First-principles data

[GGA-PBEsol] Ti2FePdSb2 (I-42d), at 2.5 GPa: average volume per atom = 17.5 Å³ per atom
[HISS] epsilon-Ag3Sn (Pmmn), -1% biaxial strain in the (100) plane: theoretical bandgap energy = 0.00 eV; vs experimental value: unstrained Ag3Sn (Pmmn): band gap 0 eV (a metal, no gap)